{"compound": "ligand exchange between [SiO2(OH)2]²⁻ and C6H6O in water (yielding [SiO2(C6H5O)(OH)]²⁻ + H2O)", "system": "ligand, in any protonation state: phenolate", "method": "ωB97M-V/SMD//B3LYP-D4 with 12 explicit outer waters", "remark": "not checked against measurements, and ωB97M-V/SMD's mean absolute error on binding constants is 1.8 log units", "log10 of the equilibrium constant at 25 °C": -1.9, "standard Gibbs energy of reaction at 25 °C [kJ/mol]": 10.8}